Simulation summary

According to r²SCAN, Ca and Ti co-doped wurtzite AlN (16.7% and 16.7% of cation sites, respectively) ((0001) film, -1% biaxial strain, one Al32Ca8Ti8N48 SQS, single-domain) (remark: not checked against measurements) has a piezoelectric constant e33 of 1.20 C/m², a piezoelectric constant e31 of -0.66 C/m², a piezoelectric constant e15 of -0.34 C/m² and a piezoelectric constant e31,f of a clamped film of -1.19 C/m².